First-principles data

Compound	Space group	System	Method	Result
YLiS₂	R3̄m	-	DFT-PBEsol	softest optical mode frequency at q = 0 (negative if unstable) 168.6 cm^-1; κL,c(300 K) 1.635 W m⁻¹ K⁻¹
PtY₂Ge	Amm2	-	DFT-HSE06	softest optical mode frequency at q = 0 (negative if unstable) 85.67 cm^-1
Al₄ZnSb₄S	R3m	shear strain of +1.12% between the [0001] and [11̄00] directions	DFT-r2SCAN	softest optical mode frequency at q = 0 (negative if unstable) 39.09 cm^-1
ordered Cs₀.₅Rb₁.₅S	P4̄m2	-	SevenNet-l3i5 (machine-learned potential)	softest optical mode frequency at q = 0 (negative if unstable) 27.16 cm^-1
Mo3Ir	Pm-3n	+2% uniaxial strain along [111], other dimensions held	HSE12	softest optical mode frequency at q = 0 (negative if unstable) 58.26 cm^-1
BiAlZn₂O₆	R3	-2% (112̄0) biaxial strain	DFT-r2SCAN	softest optical mode frequency at q = 0 (negative if unstable) 130.9 cm^-1; orientationally averaged electronic relative permittivity εr,∞ 4.907; direction-averaged n(0) 2.215
BeSrSbH	P3m1	uniaxially strained by -3% along [0001]	DFT-r2SCAN	softest optical mode frequency at q = 0 (negative if unstable) 128.1 cm^-1
CaCu₂GeTe₄	I4̄2m	-2.4% (100) biaxial strain	DFT-HSE06	softest optical mode frequency at q = 0 (negative if unstable) 23.70 cm^-1
TiVMoCu	F-43m	-	SG4	softest optical mode frequency at q = 0 (negative if unstable) 191.2 cm^-1
Cu₂LiY₃	P4/mmm	-	DFT-PBEsol	softest optical mode frequency at q = 0 (negative if unstable) 65.67 cm^-1; basal-plane resistivity due to electron-phonon scattering at 300 K 28.23 uOhm cm; c-axis resistivity due to electron-phonon scattering at 300 K 46.26 uOhm cm; λ 0.427; electron mean free path at 300 K 4.603 nm
α-zinc pyrovanadate	-	shear strain of +2.25% between the [010] and [100] directions	DFT-r2SCAN	softest optical mode frequency at q = 0 (negative if unstable) 73.28 cm^-1; orientationally averaged electronic relative permittivity εr,∞ 4.149; direction-averaged n(0) 2.037
double perovskite LuBa₂SbO₆	-	-	DFT-r2SCAN	softest optical mode frequency at q = 0 (negative if unstable) 70.87 cm^-1; orientationally averaged electronic relative permittivity εr,∞ 4.025; direction-averaged n(0) 2.006; signed birefringence (nε − nω) 0.000